Computed values

reaction Rh(acac)(cod)* → Rh(acac)* + cod* on Rh(111) precovered with 4.5 C2H5 per nm², 1.57 nm² cell, acac: acetylacetonate, cod: 1,5-cyclooctadiene by harmonic transition-state theory on RPBE//rev-vdW-DF2 (remark: may be too fast, as any rise to the separated fragments isn't counted) → log10(s_r) at 300 °C, with s_r the reactive sticking coefficient without blocking by the layer -46.7
the reaction Ru(cymene)(tmm)* → Ru(cyclo[C(C(CH3)2)CHCHC(CH3)CHCH])(tmm)* + H* on Ru(0001) precovered with 3.8 NH per nm², 1.59 nm² cell, cymene: p-cymene, tmm: trimethylenemethane by harmonic transition-state theory on optB88-vdW//rev-vdW-DF2 (remark: the same calculation in rev-vdW-DF2 missed its lab check on clean surfaces' barriers; any barrier to entering the layer is left out; may be too fast, as any rise to the separated fragments isn't counted) → log10(s_r) at 300 °C, with s_r the reactive sticking coefficient without blocking by the layer -0.4
splitting of Mo(PF3)6* into Mo(PF3)5* and PF3* on the (110) face of molybdenum with preadsorbed oxygen at 6.8 × 10¹⁴ cm⁻², 1.75 nm² surface supercell by harmonic transition-state theory on RPBE//rev-vdW-DF2 → log10(s_r) at 300 °C, with s_r the reactive sticking coefficient without blocking by the layer -22.0
reaction Ir(cod)(Cp)* → Ir(cyclo[CCH2CH2CHCHCH2CH2CH])(Cp)* + H* on Ir(111) precovered with 1.2 (Cp) per nm², 1.61 nm² cell, cod: 1,5-cyclooctadiene by harmonic transition-state theory on r²SCAN+rVV10//rev-vdW-DF2 (remark: the same calculation in rev-vdW-DF2 missed its lab check on clean surfaces' barriers; any barrier to entering the layer is left out; may be too fast, as any rise to the separated fragments isn't counted) → log10(s_r) at 300 °C, with s_r the reactive sticking coefficient without blocking by the layer 0.0